crystal, functional, remark, mean Born charge of Hf [e], mean Born charge of La [e], mean Born charge of O [e], mean Born charge of Si [e]
amorphous 49.7HfO2·42.2SiO2·8.1La2O3, r2SCAN+rVV10, a learned potential made the glass, 4.69, 4.15, -2.12, 3.38